Calculated properties

compound & functional & remark & relative stability of substitutional Y (energy above the lowest-energy Y state there) [eV] & substitutional yttrium–iridium vacancy pair energy relative to the most stable yttrium state there [eV] \\
\hline
Y diffusion in bulk fcc Ir & RPBE & the same calculation in r2SCAN missed its lab check & 0.00 & 1.13 \\